First-principles data

Q: What does DFT (r2SCAN) give for an In atom (neighbours O at 2.06, 2.15, 2.17, 2.18, 2.42 and 2.50 Å; nearest metal In at 3.11 Å; 3.95 Å from the defect) at an O vacancy (charge +1; the missing O was bonded to 2 In, 1 Ga and 1 Zn; nearest metals Ga at 1.5 Å, Zn at 2.0 Å, In at 2.1 Å, In at 2.6 Å and Zn at 3.3 Å) in amorphous InGaZnO4 (cooled at 3 K/ps) (remark: a learned potential made the glass; this form is never the stable one in HSE06)?
A: The net s spin on the atom (in its PAW sphere) is 0.003 electrons, the net p spin on the atom (in its PAW sphere) is 0.002 electrons and the net d spin on the atom (in its PAW sphere) is 0.002 electrons.